First-principles data

ferroelectric orthorhombic HfO2, Si-Zr pair (Si_Hf–Zr_Hf), q = -1, S = 1/2, approximately C1 symmetry | PBEsol on HSE06 geometries (remark: the electron may be partly the host's own) | total hafnium spin population 0.07 electrons | total oxygen spin population 0.36 electrons | total silicon spin population 0.55 electrons | total zirconium spin population 0.01 electrons